Within B2GP-PLYP-D3(BJ)//ωB97X-D3(BJ), the gas-phase ion-pair formation e⁻ + NbF4(OiPr) → NbF3(OiPr)⁺ + F⁻ + e⁻ (remark: not checked against measurements) is found to have a minimum energy thermochemically required for the reaction at 0 K of 8.81 eV. The band of the Si-O stretch of OH bonded to Hf and Si (one mode per cell) at the reacting site before the step O-HfCl3* + MeOH → O-HfCl2(OMe)* + HCl (earlier: HfCl4 binds at O-H and loses Cl as HCl) on α-cristobalite SiO2(101) with 4.9 single silanols per nm² (1.6 nm² cell) was studied in PBEsol (remark: not checked against measurements; less sure, as it couples to atoms that were held), where its IR intensity per cell with the field normal to the surface equals 47 km/mol. An aluminum–vacancy defect pair (Al_Zr–V_O) in baddeleyite (ZrO2) (S = 1/2 center of charge +2 and roughly C1 symmetry, on the O site coordinated by 3 Zr at 2.09 Å on average) was studied in PBEsol on HSE06 geometries, where its integrated spin density summed over all Al sites equals -0.01 electrons, its integrated spin density summed over all O sites equals 1.02 electrons and its integrated spin density summed over all Zr sites equals -0.01 electrons. Within LC-ωPBE-D3(BJ)/SMD//B3LYP-D4, the aqueous oxidation of the Si-Si bond of SiH3-SiH3 (a cluster model of silicon) by H2SO5 (3 further explicit waters, etchant at 1 mol/L, its parts already together, one-step oxidation) (remark: this method missed its lab check) is found to have a lg(k/s⁻¹) per bond from Eyring theory at 25 °C and c(preassociated etchant) = 1 mol/L of -13.4. Within r2SCAN, aluminum at the titanium position (Al_Ti) in anatase TiO2 (total magnetic moment 2 μB for q = +1 and 1 μB for q = 0) (remark: the same atoms are lower as another defect; one charge would lose its carrier to a band; the host itself traps this carrier about as well; this method missed its lab check) is found to have a transition level ε(+1/0) measured from the VBM of -0.02 eV and a transition level ε(+1/0) measured down from the CBM of 2.54 eV. Within ωB97X-D3(BJ), the gas-phase ligand exchange WOF4 + Al(C2H5)3 → WO(C2H5)F3 + Al(C2H5)2F is found to have a length of the newly formed W–C bond in the first product of 2.11 angstrom, a Mayer bond index for the W-C bond formed in the first product of 1.00, a Hirshfeld charge q(W) in the first product of 0.90 e, an Al-F distance (new bond, second product) of 1.67 angstrom, a second-product Mayer bond order for the newly created Al–F bond of 1.06 and a Hirshfeld charge of the aluminum atom in the second product of 0.63 e. surface decomposition of CH3CH* to CH3C* + H* on the Al termination of NiAl(100) was studied in RPBE//rev-vdW-DF2 (remark: not checked against measurements), where its energy change of the surface reaction, each species adsorbed on its own equals 0.08 eV. Within r²SCAN-D4//ωB97X-D3(BJ), the gas-phase dissociative ionization e⁻ + YEt2(OH) → YEt(OH) + C2H5⁺ + 2 e⁻ (remark: not checked against measurements) is found to have a minimum energy thermochemically required for the reaction at 0 K of 10.78 eV. NMe3 adsorbed on Si(111), with one H on each top Si atom (coverage 0.87 × 10¹⁴ cm⁻², molecular state) was studied in rev-vdW-DF2//r²SCAN+rVV10 (remark: not checked against measurements), where its binding energy to the surface (negative if bound) equals -0.31 eV. Within HSE06-D3(BJ)//r²SCAN+rVV10 with a ωB97M-V cluster correction, the etch step H(g) → H (on the site's neighbour Si), with none of the surface's bonds parted (the first reaction of H• near the Si-Si back bond of (*Si)2SiH2; once the site has reacted with 1 H2) on (2×1)-reconstructed Si0.5Ge0.5(100) surface with each dimer atom terminated by one hydrogen atom (near the site: one Si that starts bonded to Si at 2.35, Si at 2.36, Si at 2.39 and Ge at 2.41 Å, 1.22 nm² cell) (remark: not checked against measurements; one random arrangement of the alloy) is found to have a ΔE (separated reactants → product) of -0.59 eV. Within harmonic transition-state theory on r²SCAN+rVV10//rev-vdW-DF2, the reaction Rh(cyclo[CCH2CH2CHCHCH2CH2CH])(EtCp)* → Rh(EtCp)* + cyclo[CCH2CH2CHCHCH2CH2CH]* on Rh(100) (remark: the same calculation in rev-vdW-DF2 missed its lab check on barriers; an adsorbate's ring lies on the surface, and has nearly left its metal; a much lower path may exist; DFT didn't follow the whole path; the saddle is mainly another motion than the bond's breaking) is found to have a log10 of the forward rate constant in s⁻¹ at 200 °C of -5.1, a log10 of the forward rate constant in s⁻¹ at 300 °C of -1.9 and a log10 of the forward rate constant in s⁻¹ at 400 °C of 0.4. a bilayer of SnSSe (S-Sn-Se from the bottom) on SnSe2 in AbC AbC stacking (sites lettered from the bottom, anions in capitals, strained to a common lattice) was studied in r²SCAN+rVV10 (remark: not checked against measurements), where its VBM energy at 0.24 of the Γ→M path referenced to the vacuum level above equals -6.024 eV, its layer 1 character of the valence-band maximum (bottom layer = 1) equals 100 %, its layer 2 character of the valence-band maximum (bottom layer = 1) equals 0.00 %, its CBM at M vs. vacuum (top surface) equals -5.143 eV, its layer-projected weight of the conduction band minimum (CBM) on layer 1 from the bottom equals 20 % and its layer-projected weight of the conduction band minimum (CBM) on layer 2 from the bottom equals 80 %. Within RPBE//rev-vdW-DF2, the surface reaction Hf(NH)F2(ads) + H(ads) → Hf(NH)F(ads) + HF(ads) on Hf/N-terminated HfN(100) (remark: freeing the products takes more than this barrier; a lower minimum lies just before the saddle; a reactant or product has no intact minimum) is found to have an E_a relative to separately adsorbed reactants of 2.67 eV. A self-supporting film (orientation (110), thickness 1.1 nm) of tetragonal Os2Al3 (I4/mmm) (number of atomic layers N = 5) was studied in PBEsol on rescaled r²SCAN geometries (remark: not checked against measurements), where its per-atom excess energy E_exc vs. bulk (0 K) equals 0.368 eV/atom and its excess energy per unit nominal surface area at 0 K equals 2.37 J m-2. Within harmonic transition-state theory on RPBE//rev-vdW-DF2, the reaction Al(C2H5)2(acac)* → Al(C2H5)(acac)* + C2H5* on Al-terminated Ni2Al3(10-11) (acac: acetylacetonate) is found to have a log10 of the forward rate constant in s⁻¹ at 200 °C of 7.2, a log10 of the forward rate constant in s⁻¹ at 300 °C of 8.0, a log10 of the forward rate constant in s⁻¹ at 400 °C of 8.6, a log10 k_b (s⁻¹ per site, unit coverages) at 300 °C of 2.5 and a log10 of the reaction probability per incident gas molecule at 300 °C of -5.3. The reaction Zr-O + NH3 → Zr-NH2 + H-O of one molecule with one Zr-O bond in amorphous Zr2Al2O7 (lowest found in a search over such bonds) was studied in PBE0-D3(BJ) on r²SCAN+rVV10 geometries (remark: barely checked against measurements; a learned potential made the glass; probably about 0.2 eV too low, to judge by coupled cluster on molecules; the search is unsure in glasses with a metal; the attacked bond doesn't fully break), where its relative TS energy ΔE_TS (w.r.t. the gas-phase reactant and guest-free glass) equals 0.91 eV. the reaction ZrCp2Cl2* + AlI3* → ZrCp2Cl* + AlClI3* on Al-terminated D023-ZrAl3(110) was studied in r²SCAN+rVV10//rev-vdW-DF2 (remark: this method puts whole depositions too far uphill), where its energy change of the surface reaction, each species adsorbed on its own equals 0.62 eV. Within TASK, Zn_Hf near the a-HfO2/a-In3GaZn2O8 interface (at a depth of 5.8 Å in amorphous HfO2 from interface 2, 6-fold coordinated by O) (remark: one site in one model; a metastable level in HSE06; involves a charge at which the stack's own anions bond to each other; the same calculation in HSE06 missed its lab check) is found to have an E(0/-1) − E_V, with E_V of amorphous In3GaZn2O8 of 0.30 eV. Within rev-vdW-DF2, C2H5(ads) on Ir(111) with an initial EtCp coverage of 1.9 per nm² (in-plane cell area 1.61 nm²) (remark: this method missed its lab check on clean surfaces; the clean surface's cell may differ in width) is found to have a change in adsorption energy relative to the clean surface (positive = weaker binding) of 0.03 eV. Interstitial nickel (Ni_i) diffusion in α-quartz GeO2 (path: the lowest for long-range travel along one line, charge +2) was studied in HSE06 (remark: a rival form or path lies close; the supercell may bias an open shell's anisotropy; not checked against measurements), where its lowest principal value of the migration dipole tensor, P_saddle − ⟨P_ground⟩ with the ground state averaged over its orientations (positive when it dilates the lattice) equals -0.8 eV, its middle eigenvalue of ΔP = P_saddle − ⟨P_ground state⟩, with ⟨ ⟩ the average over orientations (positive for lattice expansion) equals -0.5 eV and its maximum eigenvalue of the elastic dipole difference P_saddle − ⟨P_gs⟩, with ⟨ ⟩ the average over orientations (positive = expansive) equals 3.4 eV. Within PBEsol on rescaled r²SCAN geometries, brittle cleavage parallel to the (110) crystallographic plane of cubic Au (Fm-3m) (stepped cleavage surface, 2.92 Å × 8.25 Å surface cell) (remark: not checked against measurements) is found to have a work of cleavage into two relaxed surfaces with the energetically most favourable structure found at the r2SCAN level of 2.32 J m-2. An O atom (bonded to 2 In and 1 Ga at 1.82 to 2.13 Å) in amorphous oxide of In and Ga in the atomic ratio 3:1 (sample 7, generated by quenching, no defect introduced) was studied in r2SCAN (remark: such values missed their lab check; a learned potential made the glass), where its nuclear quadrupole coupling constant C_Q of ¹⁷O equals 5.39 MHz and its asymmetry parameter of the nuclear quadrupole interaction equals 0.36. rock-salt-structured BaO with Ba-site Mg substitution (2 in 16 f.u.) (single SQS supercell, relaxed to zero stress, Cm symmetry, pseudocubic lattice with a ≤ b ≤ c, monodomain at 0 K, strain clamped) was studied in PBEsol (remark: the same calculation in r2SCAN+rVV10 missed its lab check; the cell is polar, so this may be a frozen ferroelectric's response), where its average static permittivity ⟨ε_s⟩ equals 33.5, its total (electronic + ionic) dielectric constant along a equals 34.0, its static dielectric tensor component ε_bb equals 34.0 and its total (ionic + electronic) dielectric constant in the c direction equals 32.7. Within r²SCAN with half a core hole, the mean spectrum of 8 random O atoms in amorphous oxide of Ga and Zn in the atomic ratio 1:5 (defect-free, melt-quenched sample 7, broadened by 1 eV, energy scale aligned to the experimental peak of ZnO) (remark: not checked against measurements; a learned potential made the glass) is found to have an absolute height of the 1st of 2 peaks in the oxygen K-edge absorption spectrum of 1.09 Mb and an O K-edge absorption cross section at the 2nd of 2 peaks of 0.46 Mb. a single Hf-for-Si substitution 2.1 Å under the terminating Sc plane of ScSi(010) (axes labelled so that c < a < b, relaxed Hf sits off its lattice site) was studied in RPBE on rescaled rev-vdW-DF2 geometries (remark: the same calculation in rev-vdW-DF2 missed its lab check on pure metals; a host atom moved far off its site; reference state: run without spin, though it may be magnetic), where its segregation energy ΔE_seg referenced to a like site 5.4 Å beneath the surface (negative values favour this site) equals -0.66 eV. gaseous Cr(C2H4)(CO)4⁻ (anion of: tetracarbonyl(ethylene)chromium) was studied in ωB97M-V//ωB97X-D3(BJ), where its spin multiplicity of the ground state equals 2. Within DD-r²SCAN, a carbon–lutetium defect pair (C_O–Lu_Hf) in baddeleyite-type HfO2 (lowest-energy configuration for each charge state) (remark: not checked against measurements) is found to have a transition level ε(+2/0) measured from the VBM of 3.54 eV, a dε(+2/0)/dP, referenced to the VBM of 21 meV/GPa and a d(E_C − E_T)/dp, +2/0 level of -14 meV/GPa. Within LAK on r²SCAN geometries, a Ga atom (with a share of the trapped electrons; neighbours O at 1.85, 1.88 and 1.97 Å; nearest metal Ga at 2.65 Å; 1.42 Å from the defect) at an O vacancy (charge 0; the missing O was bonded to 2 Ga and 1 Zn; nearest metals Ga at 1.4 Å, Ga at 1.5 Å, Zn at 2.1 Å, Zn at 3.1 Å and Ga at 3.1 Å) in amorphous oxide of Ga and Zn in the atomic ratio 2:1 (remark: such values missed their lab check; a learned potential made the glass) is found to have a ⁷¹Ga quadrupole coupling constant (C_Q) of 22.3 MHz and an asymmetry parameter of the nuclear quadrupole interaction of 0.26. Within PBEsol + harmonic transition-state theory on rescaled r²SCAN geometries and vibrations, interstitial iodine (I_i) diffusion in hexagonal TaN (P-6m2) (I on the N site with that N atom displaced, slowest direction, along [001]) (remark: not checked against measurements; the small cell strains the interstitial, raising its energy; the small cell strains the saddle, raising its energy; one saddle of the network is mostly a move of host atoms, with an assumed prefactor; a lower path may have been missed; most of the impurity would be trapped at vacancies, so a measured diffusivity would be lower) is found to have a log₁₀ D (D in m²/s) at 100 °C of -101.3, a log₁₀ D (D in m²/s) at 400 °C of -59.3, a log₁₀ D (D in m²/s) at 800 °C of -39.8, an apparent activation energy of the diffusion coefficient at 400 °C of 6.98 eV and a log10 of the diffusion pre-exponential factor D_0 (m²/s) at 400 °C of -7.1. Within r²SCAN+rVV10, polar o-Hf0.5Zr0.5O2 co-doped on the cation sublattice with Ge (3.12%) and Ti (3.12%) (zero stress, single Hf15Zr15GeTiO64 SQS, homogeneous polarization switching via Pbcm, O ions crossing the cation planes) (remark: this method missed its lab check; real films switch at far lower fields) is found to have a theoretical intrinsic coercivity from the steepest slope of the polarization-reversal path, forward of 16.0 MV/cm and an intrinsic E_c from the steepest slope of the path (backward) of 15.7 MV/cm. In2SSe2 quintuple layer of α-In2Se3 type (Se-In-Se-In-S from the top) (reversed form (fourfold metal on top), relaxed cell, vs. polar form with fourfold metal at bottom) was studied in PBEsol (remark: not checked against measurements), where its relative energy (polar phase set to zero) equals 8.24 meV per 5-atom cell. solid Hf2(C6H15NSi)2(NMe2)4 (C6H15NSi has SMILES CC[Si]([N-2])(CC)CC) (molecular crystal, space group P21/c, 2 formula units per primitive cell, hypothetical packing copied from the Ti analogue) was studied in r²SCAN+rVV10//rev-vdW-DF2 (remark: the same calculation in rev-vdW-DF2 missed its lab check on differences between like compounds; melting and decomposition are ignored), where its vapour pressure at 25 °C expressed as log₁₀(p/Pa) equals -7.2, its vapour pressure at 125 °C expressed as log₁₀(p/Pa) equals -0.3, its vapour pressure at 175 °C expressed as log₁₀(p/Pa) equals 1.9, its vapour pressure at 225 °C expressed as log₁₀(p/Pa) equals 3.7 and its T_sub at a vapor pressure of 1 Torr equals 453 K.